Calculated properties

Compound & Space group & System & Method & Result \\
\hline
C10H10Cl2CdN6O2 & P-1 & +2.4% biaxial strain in the (001) plane & HSE06+D3 & maximum first-shell bond length around hydrogen 1.084 Å \\
C$_{2}$H$_{8}$ClNOGe & P-1, #2 & - & HSE06+D3 & maximum first-shell bond length around hydrogen 1.514 Å \\
gamma-H$_{2}$Mg & Pbcn, #60 & uniaxial strain ∥ [010]: -0.8% & DFT-HSE06 & maximum first-shell bond length around hydrogen 1.985 Å; ⟨ε$_{⊥}$⟩ 0.170 % \\
C$_{16}$H$_{6}$Cl$_{2}$N$_{4}$ & P2$_{1}$/c, #14 & pressurized to 2 GPa & r2SCAN+D3(BJ) & maximum first-shell bond length around hydrogen 1.082 Å; volume change -10.34 % \\
CoH$_{5}$La & Immm, #71 & pressurized to 8 GPa & DFT-r2SCAN & maximum first-shell bond length around hydrogen 1.857 Å; volume change -7.753 % \\
C$_{4}$H$_{9}$N$_{5}$ & C2/c, #15 & (001) in-plane biaxial strain of -1% & HSE06+D3 & maximum first-shell bond length around hydrogen 1.092 Å; ε$_{⊥}$ (normal to the (001) plane) 1.081 % \\
CsH$_{5}$O$_{8}$P$_{2}$ & P-1, #2 & (100) in-plane biaxial strain of +3% & DFT-r2SCAN & maximum first-shell bond length around hydrogen 1.058 Å \\
C$_{10}$H$_{7}$N$_{3}$ & P-1, #2 & - & r2SCAN+D3(BJ) & maximum first-shell bond length around hydrogen 1.083 Å \\